We ran rev-vdW-DF2 on the surface reaction RuO* → Ru* + O* on the Al/Ru-terminated RuAl(110) surface (remark: this method missed its lab check) and found that its reaction barrier measured from the adsorbed reactant is 0.23 eV.